r2SCAN+rVV10 run on a-SiO2 with an OH site density of 4.1 sites/nm², (ethylcyclopentadienyl)(pyrrolyl)ruthenium adsorbed on a full inhibitor layer of bis(dimethylamino)dimethylsilane (bound by SiMe2(NMe2)2 + H* → SiC4H12N* + C2H7N; 2.1 per nm²), 1.45 nm² supercell (remark: not checked against measurements; one patch of a glass that a learned potential made; the slab has a lower form) finished: E_ads of the molecule (negative = bound) = -0.68 eV
rev-vdW-DF2//r2SCAN+rVV10 run on clean Ru(0001), dichlorobis(cyclopentadienyl)hafnium adsorbed on a full inhibitor layer of bis(dimethylamino)dimethylsilane (bound by SiMe2(NMe2)2 → SiC6H17N2* + ½ H2; 1.9 per nm²), 1.57 nm² supercell (remark: not checked against measurements) finished: E_ads of the molecule (negative = bound) = -0.57 eV
RPBE//r2SCAN+rVV10 run on clean W(110), tetrakis(ethylmethylamido)hafnium adsorbed, 1.13 nm² supercell (remark: not checked against measurements; crowded by its periodic images) finished: E_ads of the molecule (negative = bound) = 0.44 eV
HSE06-D3(BJ)//r2SCAN+rVV10 run on amorphous Si3N4 surface with 4.3 NH2 nm⁻² and 4.3 NH nm⁻², MoO2Cl2 adsorbed on a full inhibitor layer of acetic acid (bound by AcOH + NH2* → C2H3O2* + NH3; 4.3 per nm²), 1.16 nm² supercell (remark: not checked against measurements; one patch of a glass that a learned potential made; the slab has a lower form) finished: E_ads of the molecule (negative = bound) = -1.12 eV
ωB97M-V//r2SCAN+rVV10 run on amorphous Al2O3 with 7.2 OH per nm², carrying the product of MoF6 → MoF5* + F* (with one of the surface's O pulled off it and onto the Mo in the product's settled form, so that the unit has no bond to the surface), H2 adsorbed, 1.11 nm² cell (remark: not checked against measurements; one patch of a glass that a learned potential made; the precursor's own reaction is doubtful; the slab has a lower form) finished: E_ads of the molecule (negative = bound) = -0.12 eV
rev-vdW-DF2//r2SCAN+rVV10 run on clean TiN (100) facet, bis(tert-butylimido)bis(dimethylamido)molybdenum adsorbed on a full inhibitor layer of acetic acid (bound by AcOH → C2H3O2* + ½ H2; 5.6 per nm²), less one molecule per cell,, 1.78 nm² supercell (remark: not checked against measurements) finished: E_ads of the molecule (negative = bound) = -0.94 eV